Calculated properties

According to DFT (PBEsol), monoclinic PbN3Br [P2_1/m] has a lowest q = 0 optical phonon frequency ν_opt (minus sign if imaginary) of 28.14 cm-1, an orientationally averaged electronic relative permittivity εr,∞ of 5.963, a strong-absorption onset (α = 10 μm⁻¹) of 2.924 eV, a reflectivity at 589 nm of 24.05 %, an index of refraction at 589 nm of 2.925 and an extinction coefficient κ (λ = 589 nm) of 0.000. At the PET-OMat-S (machine-learned potential) level, rhombohedral Ba2AuP [R3m] shows a lowest q = 0 optical phonon frequency ν_opt (minus sign if imaginary) of 44.61 cm-1.